Calculated properties

Ga-doped m-ZrO2 (P21/c), 12.5 cat% Ga, with 3.12% compensating O vacancies, in-plane lattice fixed to the polar phase's (111) plane at -2% biaxial strain, most stable orientation of this phase, one Zr28Ga4O62 special quasirandom structure
functional: r²SCAN
remark: not checked against measurements; the monoclinic phase is strongly distorted
computed band gap (counting any defect levels): 4.18 eV

Ruddlesden-Popper-type Sr5Ti4O13, (001) film clamped to the lattice of SrVO3, space group Ccce
functional: DD-PBE0 on r2SCAN+rVV10 geometries
remark: not checked against measurements
computed band gap: 3.57 eV